formula, symmetry, case, theory, remark, result
"Ti(NH3)Cl2(a) → TiCl2(a) + NH3(a), TiN(100), N/Ti termination", -, -, rev-vdW-DF2, this method puts whole depositions too far uphill, reaction energy with each species adsorbed separately 0.06 eV
MoO2I2(a) → MoO2I(a) + I(a) on the Si-terminated (112) face of the tetragonal polymorph of MoSi2, -, -, r2SCAN+rVV10//rev-vdW-DF2, "the same calculation in rev-vdW-DF2 missed its lab check; the barrier may be too low, as DFT didn't follow the whole path", transition-state energy relative to the gas-phase reactant -3.58 eV
a-InGaZnO4 (cooling rate 270 K/ps), -, "O atom (bonded to 2 In and 2 Zn; 3.23 Å from the defect) at an O vacancy holding two H (charge 0; as two H on metals; the missing O was bonded to 3 Zn; nearest metals Zn at 1.6 Å, Zn at 2.1 Å, Zn at 2.3 Å, Zn at 3.1 Å and In at 3.7 Å)", DFT (r2SCAN), such values missed their lab check; a learned potential made the glass, ¹⁷O quadrupole coupling constant (C_Q) -1.85 MHz; quadrupole asymmetry parameter η 0.59
half-Heusler MgPdSb, F-43m, r2SCAN structure, r2SCAN+SOC + Boltzmann transport with a constant mean free path, the same calculation in r2SCAN missed its lab check, ordinary low-field Hall coefficient R_H at 295 K (negative for electrons) 2.58 ×10⁻¹⁰ m³/C
Mo(110) with one threefold-site O atom per two top-layer Mo atoms (2×1 periodicity), -, "N atom (bonded to 2 C and Si) of intact adsorbed SiH3(NiPr2), surface coverage 0.89 nm⁻²", r2SCAN ΔSCF on r2SCAN+rVV10 geometries, "its lab check passed, but had no case like this; at best metastable, as a reacted form is lower; the hole is probably overscreened in this small cell", "N 1s core-level binding energy (CLBE, Fermi-level reference, aligned to one measured peak) 398.25 eV"
amorphous InGaO_x (In/Ga = 1/2), -, "O atom (bonded to 1 In and 2 Ga; 3.21 Å from the defect) at an O vacancy (charge 0; the missing O was bonded to 2 In and 1 Ga; nearest metals Ga at 1.6 Å, In at 1.9 Å, In at 2.4 Å, Ga at 3.0 Å and Ga at 3.4 Å)", LAK on r2SCAN geometries, such values missed their lab check; a learned potential made the glass, ¹⁷O quadrupole coupling constant (C_Q) 5.53 MHz
gaseous TeOBr2⁺, -, "doublet, cation of: dibromooxotellurium", ωB97X-D3(BJ), -, q_Hirshfeld(Te) 0.79 e; q_Hirshfeld(O) -0.07 e; net charge on each Br atom from Hirshfeld population analysis 0.14 e; Hirshfeld spin population on the Te atom 0.03; Hirshfeld spin population on the O atom 0.89; unpaired spin population on each bromine from Hirshfeld analysis 0.04
H-covered Ge(111), -, "reaction Si2H6(g) + H* → Si2H5* + H2(g) (exchange with a surface group; the molecule's Si atom gives one of its own H atoms to the leaving group, and takes the surface's) at a surface Ge atom, 1.25 nm² cell", ωB97M-V//r2SCAN+rVV10 with a CCSD(T) cluster correction, not checked against measurements, "E_a from the adsorbed state 2.30 eV; apparent barrier referenced to separated reactants 2.03 eV; reverse reaction barrier relative to the adsorbed product state 2.54 eV; E_a,overall incl. desorption (largest energy increase from any state to a later one) 2.30 eV"
amorphous InGaO_x (In/Ga = 1/1), -, "Ga atom (bonded to 5 O; 3.74 Å from the defect) at interstitial H (charge -1; as H on metal; nearest metals Ga at 1.6 Å, Ga at 2.0 Å, Ga at 2.8 Å, In at 3.2 Å and In at 3.2 Å)", DFT (r2SCAN), such values missed their lab check; a learned potential made the glass; usually not the lowest form at this charge, ⁷¹Ga quadrupole coupling C_Q (eQV_zz/h) 19.1 MHz; quadrupole asymmetry parameter η 0.85
gaseous RhF2⁺, -, "triplet, cation of: rhodium difluoride", ωB97M-V//ωB97X-D3(BJ), "the singlet is spin-contaminated, so the true gap is probably about twice this", S–T gap E_singlet − E_triplet (without ZPVE) 0.35 eV
Cl substituting for Sc at the Σ3 (112)[1-10] symmetric tilt grain boundary in L12 Al3Sc, -, 0.61 solute atoms/nm², r2SCAN + Landauer transport, this method missed its lab check on pure metals' clean boundaries; may not be converged, RA_doped − RA_clean 0.060 fΩ m²; specific resistance 1.84 fΩ m²; electron reflection coefficient R (mean) 50.8 %; Landauer conductance per unit area 0.2765 ×10¹⁵ S/m²
gas-phase reaction As(OEt)3 + H2O → As(OH)(OEt)2 + EtOH, -, -, transition-state theory on ωB97M-V, not checked against measurements; the barrier from the reactants' complex may be much higher, decadic logarithm of the rate per molecule (s⁻¹) at T = 200 °C with 100 Pa of the co-reactant -9.5; decadic logarithm of the rate per molecule (s⁻¹) at T = 300 °C with 100 Pa of the co-reactant -7.5; decadic logarithm of the rate per molecule (s⁻¹) at T = 400 °C with 100 Pa of the co-reactant -6.1